{"compound": "CoSi (cobalt monosilicide)", "space_group": "P213, #198", "system": "free-standing (110) slab, 0.62 nm thick,, 12 atomic layers, Si-terminated on both faces and cut 0.58 Å above the next Co/Si layer, with an ordered F adlayer of 3.7 atoms/nm² on the top face", "method": "DFT (r2SCAN)", "remark": "magnetic here, unlike the bulk, perhaps spuriously", "separation of atomic planes 1 and 2 from the top after relaxation [angstrom]": 0.520, "separation of atomic planes 2 and 3 from the top after relaxation [angstrom]": 0.622, "separation of atomic planes 3 and 4 from the top after relaxation [angstrom]": 0.220}
{"compound": "PdSi (palladium monosilicide)", "space_group": "Pnma, #62", "system": "free-standing (010) slab, 0.52 nm thick,, 3-atomic-layer-thick film", "method": "DFT (r2SCAN)", "separation of atomic planes 1 and 2 from the top after relaxation [angstrom]": 1.554, "separation of atomic planes 2 and 3 from the top after relaxation [angstrom]": 1.554}